We ran DFT-r2SCAN on MgAgSb (space group F-43m) and found that its minimum anti-site pair energy is 0.97 eV.
When zinc-blende AlAs (space group F-43m) (elements: metals) is calculated with r2SCANh, the minimum anti-site pair energy is 4.80 eV.